At the optB88-vdW//rev-vdW-DF2 level, the Ru(10-15)-mediated conversion of the SiOC(CH3)(CHC(CH3)(O)) adsorbate to acetylacetonate and Si adspecies (acac: acetylacetonate) (remark: not checked against measurements) shows a reaction energy (each species adsorbed separately) of -0.24 eV.